Mo at the coincidence interface of Ru(0001) with N-terminated WC-type TaN(0001), one solute atom per 1.01 nm², matched at 16:13 surface cells, rotated by 13.9°, TaN strained by 2.2% and 2.2%
functional: r2SCAN
remark: not checked against measurements; an idealized interface, with no sites tried inside the TaN; the fracture surfaces are metastable
ΔE_seg (free surface) for a solute moving from a bulk Ru substitutional site onto the TaN fracture surface, negative if bound: -0.61 eV

S at the coincidence interface of Ru(0001) with N-terminated TiN(111), one solute atom per 1.01 nm², matched at 16:13 surface cells, rotated by 13.9°, TiN strained by 0.3% and 0.3%
functional: r2SCAN
remark: not checked against measurements; an idealized interface, with no sites tried inside the TiN
ΔE_seg (free surface) for a solute moving from a bulk Ru substitutional site onto the TiN fracture surface, negative if bound: -1.53 eV

Ge-segregated Ru(0001)/α-quartz SiO2(0001) coincidence interface, O-terminated, area per solute 0.82 nm², supercell with 13:4 surface cells, rotation angle 13.9°, in-plane strains in SiO2 of -0.9% and -0.9%
functional: r2SCAN
remark: not checked against measurements; an idealized interface, with no sites tried inside the SiO2; the fracture surfaces are metastable; the bare oxygen-rich face may have a lower form
free-surface segregation energy of a solute from a substitutional site in bulk Ru to the Ru fracture surface (negative if bound): -1.70 eV